First-principles data

We ran r2SCAN on the (01-12) face of Hf2Ru3Sb2 (R3m, rhombohedral) (terminated by half a plane of Ru, with 2 Sb beneath, from the bulk band edges) and found that its electron affinity (EA) is 3.69 eV.

When the (001) face of Ag2SiS3 (P2_1/c, monoclinic) (terminated by half a plane of Ag, with 2 S, Ag, S, 2 Si, S, Ag, 2 S, 2 Ag and 2 S beneath, from the bulk band edges) is calculated with HSE06, the electron affinity (EA) is 3.57 eV.

We ran r2SCAN on the (0001) surface of Ag3NSeO3 (R3c) (ending in half a plane of Ag over 3 O, from the bulk band edges) and found that its electron affinity (EA) is 5.13 eV.

We ran HSE06 on the (001) face of Ga4GeSb2Te (I-42m, tetragonal) (terminated by half a plane of Ga, with 2 Sb beneath, from the bulk band edges) and found that its electron affinity (EA) is 3.70 eV.

When the (101) face of C10H8Cl2N2OPb (C2, monoclinic) (H-terminated, with H and HCl beneath, from the bulk band edges) is calculated with HSE06, the electron affinity (EA) is 3.09 eV.

We ran HSE06 on the (001) face of Sr3Se2S (Immm, orthorhombic) (terminated by half a plane of SrS, with Sr beneath, from the bulk band edges) and found that its electron affinity (EA) is 1.73 eV.

When the (10-11) surface of CaCu2S2 (P-3m1) (ending in Cu over S, from the bulk band edges) is calculated with HSE06, the electron affinity (EA) is 2.10 eV.

We ran HSE06 on the (010) face of Ag2RhF5 (Cmcm, orthorhombic) (terminated by 2 F, with 2 Ag beneath, from the bulk band edges) and found that its electron affinity (EA) is 5.61 eV.

We ran HSE06 on the (010) face of Sr3WO6 (P2_1/c, monoclinic) (O-terminated, with O and SrO beneath, from the bulk band edges) and found that its electron affinity (EA) is 2.24 eV.

When the (001) face of K3Ta2S11 (C2/c, monoclinic) (terminated by S (out of KS2), with KS (out of KS2) and K beneath, from the bulk band edges) is calculated with HSE06, the electron affinity (EA) is 2.64 eV.

When the (011) face of Rb2S5 (P2_12_12_1, orthorhombic) (terminated by Rb (out of Rb2S2), with half a plane of S, RbS2 (out of Rb2S2) and S beneath, from the bulk band edges) is calculated with HSE06, the electron affinity (EA) is 1.34 eV.

We ran r2SCAN on the (110) face of stannite-type Cu2ZnSnS4 (ZnSnS2-terminated, with Cu2S2 beneath, from the bulk band edges) and found that its electron affinity (EA) is 5.02 eV.

We ran r²SCAN+rVV10 on the (100) face of ordered CdTe0.75Se0.25 (Pmm2, orthorhombic) (Cd2Te2-terminated, with Cd2TeSe beneath, from the bulk band edges) and found that its electron affinity (EA) is 4.61 eV.

When the (100) face of CuGaGeTe4 (I-4, tetragonal) (terminated by 2 Te, with CuGaGe beneath, from the bulk band edges) is calculated with r²SCAN+rVV10, the electron affinity (EA) is 4.19 eV.

We ran r²SCAN+rVV10 on the (010) surface of NiS6F2 (C2/m) (ending in F over 2 S, from the bulk band edges) and found that its electron affinity (EA) is 5.04 eV.

When the (001) surface of Ba2CoF6 (I4/mmm) (ending in CoF2 over F, from the bulk band edges) is calculated with r²SCAN+U, the electron affinity (EA) is 1.45 eV.

When the (100) face of AuSb2F12 (P-1, triclinic) (F-terminated, with 2 F beneath, from the bulk band edges) is calculated with r²SCAN+rVV10, the electron affinity (EA) is 7.82 eV.

When the (001) surface of BiSbSe3 (Pnma) (ending in Se over Sb, from the bulk band edges) is calculated with HSE06, the electron affinity (EA) is 4.34 eV.

When the (110) surface of Ag2In2TeSe3 (C2) (ending in Ag over Se, from the bulk band edges) is calculated with HSE06, the electron affinity (EA) is 4.71 eV.

When the (100) surface of BaCaMgSbAs (Cmc21) (ending in BaCaMgSbAs over BaCaMgSbAs, from the bulk band edges) is calculated with HSE06, the electron affinity (EA) is 2.80 eV.

When the (010) face of ordered Hg0.25Zn0.75S (Pmn2_1, orthorhombic) (HgZnS-terminated, with S beneath, from the bulk band edges) is calculated with HSE06, the electron affinity (EA) is 4.13 eV.

When the (11-1) surface of Zn2Si2SbAs3 (C2) (ending in SiAs over ZnAs, from the bulk band edges) is calculated with r2SCAN, the electron affinity (EA) is 4.03 eV.

We ran r2SCAN on the (001) face of KTlO (C2/m, monoclinic) (K-terminated, with O beneath, from the bulk band edges) and found that its electron affinity (EA) is 1.13 eV.

We ran HSE06 on the (102) face of diaboleite (Pb2Cu(OH)4Cl2) (Pb-terminated, with 2 O beneath, from the bulk band edges) and found that its electron affinity (EA) is 2.51 eV.

When the (001) face of double perovskite Sr2NiWO6 (I4/m, tetragonal) (NiWO4-terminated, with Sr2O2 beneath, from the bulk band edges) is calculated with HSE06, the electron affinity (EA) is 2.65 eV.

We ran r2SCAN on the (110) surface of UFe4P12 (Im-3) (ending in half a plane of Fe2P2 over 2 P, from the bulk band edges) and found that its electron affinity (EA) is 4.63 eV.

We ran HSE06 on the (010) face of MgGaF5 (C222_1, orthorhombic) (terminated by half a plane of F, with Ga beneath, from the bulk band edges) and found that its electron affinity (EA) is 5.18 eV.

We ran HSE06 on the (001) face of Ba2YAlO5 (P2_1/c, monoclinic) (O-terminated, with O and Ba beneath, from the bulk band edges) and found that its electron affinity (EA) is 0.84 eV.

When the (001) face of C8H6Br2CdN4 (Cmcm, orthorhombic) (Br-terminated, with CdC8N4H6 beneath, from the bulk band edges) is calculated with r²SCAN+rVV10, the electron affinity (EA) is 5.37 eV.

When the (100) face of perovskite LaScO3 (terminated by 2 O, with LaO beneath, from the bulk band edges) is calculated with r2SCAN, the electron affinity (EA) is 1.70 eV.

When the (101) surface of chalcopyrite AgInS2 (I-42d) (ending in S over In, from the bulk band edges) is calculated with r2SCAN, the electron affinity (EA) is 5.15 eV.

We ran r²SCAN+rVV10 on the (110) face of CsCeSiS4 (Pnma, orthorhombic) (terminated by S (out of 3 S), with Cs, 2 S (out of 3 S), Si, CeS, CeS, Si and 3 S beneath, from the bulk band edges) and found that its electron affinity (EA) is 3.20 eV.